Task: estimate the PET-MAD-S 1.6 (machine-learned potential) result for YPdAuZn₅ (#12).
Answer: arithmetic mean of the Voigt and Reuss shear moduli 20.40 GPa, E_Hill 56.66 GPa, largest normal-mode wavenumber at the simulation cell's Brillouin-zone center 215.1 cm-1, νH 0.389, longitudinal wave speed cL in a polycrystal 3.606 km s⁻¹ and transverse wave speed cT in a polycrystalline solid 1.538 km s⁻¹

Q: What does DFT-HSE06 give for Na2Pb2S3 (C2/m)?
A: The arithmetic mean of the Voigt and Reuss shear moduli is 14.31 GPa, the E_Hill is 36.00 GPa, the νH is 0.258, the longitudinal wave speed cL in a polycrystal is 3.099 km s⁻¹, the transverse wave speed cT in a polycrystalline solid is 1.771 km s⁻¹ and the elastic-constant Debye temperature TD is 190.8 K.

Task: estimate the PET-OMat-S+D3(BJ) (machine-learned potential) result for WMoS₃Te (#6).
Answer: arithmetic mean of the Voigt and Reuss shear moduli 31.66 GPa, E_Hill 79.55 GPa and νH 0.257

Task: estimate the SevenNet-l3i5 (machine-learned potential) result for Cs₂PdH₄ (#139).
Answer: arithmetic mean of the Voigt and Reuss shear moduli 4.05 GPa, E_Hill 10.70 GPa, elastic tensor component C11 14.43 GPa, elastic tensor component C12 7.86 GPa, elastic tensor component C13 6.16 GPa and elastic tensor component C33 21.49 GPa

Q: What does MACE-MPA-0 (machine-learned potential) give for Pt₂Co₃NiCu₆ (#8)?
A: The arithmetic mean of the Voigt and Reuss shear moduli is 60.87 GPa, the E_Hill is 163.2 GPa, the largest normal-mode wavenumber at the simulation cell's Brillouin-zone center is 234.8 cm-1, the E_mix (ref. PtNi₂Cu₃ and PtCo₂Cu₃, both Amm2) is -0.270 meV/atom, the νH is 0.341 and the longitudinal wave speed cL in a polycrystal is 4.744 km s⁻¹.

Task: estimate the PET-OMat-S (machine-learned potential) result for Cr₄AgZnS₈ (#216).
Answer: arithmetic mean of the Voigt and Reuss shear moduli 32.27 GPa, E_Hill 85.59 GPa, elastic tensor component C11 117.7 GPa, elastic tensor component C12 64.19 GPa, elastic tensor component C44 36.57 GPa and νH 0.326

Task: estimate the EAM (force field) result for Ta3Mo5 (I4mm).
Answer: arithmetic mean of the Voigt and Reuss shear moduli 99.24 GPa, E_Hill 261.3 GPa, elastic tensor component C11 371.9 GPa, elastic tensor component C12 162.2 GPa, elastic tensor component C13 175.2 GPa and elastic tensor component C33 364.6 GPa

Task: estimate the PET-OMat-S (machine-learned potential) result for Cs₂ZnSnSe₄ (#121).
Answer: arithmetic mean of the Voigt and Reuss shear moduli 9.38 GPa, E_Hill 23.72 GPa, elastic tensor component C11 29.22 GPa, elastic tensor component C12 8.33 GPa, elastic tensor component C13 3.74 GPa and elastic tensor component C33 67.75 GPa

Q: What does PET-OMAD-S (machine-learned potential) give for Pd2AuZn6 (P-62m)?
A: The arithmetic mean of the Voigt and Reuss shear moduli is 25.51 GPa, the E_Hill is 71.41 GPa, the elastic tensor component C11 is 176.9 GPa, the elastic tensor component C12 is 128.7 GPa, the elastic tensor component C13 is 82.01 GPa and the elastic tensor component C33 is 149.8 GPa.

Task: estimate the DFT-HSE06 result for BaRa₃F₈ (#221).
Answer: arithmetic mean of the Voigt and Reuss shear moduli 23.27 GPa, E_Hill 60.99 GPa, E_mix (ref. RaF₂ and BaF₂, both Fm3̄m) 2.281 meV/atom, νH 0.310, longitudinal wave speed cL in a polycrystal 3.675 km s⁻¹ and transverse wave speed cT in a polycrystalline solid 1.927 km s⁻¹

Task: estimate the MACE-MPA-0 (machine-learned potential) result for TaNbCo (Fmmm).
Answer: arithmetic mean of the Voigt and Reuss shear moduli 74.64 GPa, E_Hill 202.8 GPa, νH 0.359, longitudinal wave speed cL in a polycrystal 5.366 km s⁻¹, transverse wave speed cT in a polycrystalline solid 2.519 km s⁻¹ and elastic-constant Debye temperature TD 337.4 K

Task: estimate the MACE-MPA-0+D3(BJ) (machine-learned potential) result for Hf₂ZrS₃Se₃ (#157).
Answer: arithmetic mean of the Voigt and Reuss shear moduli 24.27 GPa, E_Hill 59.29 GPa, elastic tensor component C11 132.2 GPa, elastic tensor component C12 23.18 GPa, elastic tensor component C13 7.11 GPa and elastic tensor component C33 38.78 GPa